Q: What does HSE06 give for V2O5 (Pmmn, no. 59)?
A: The net magnetic moment is 0.00 μB/atom.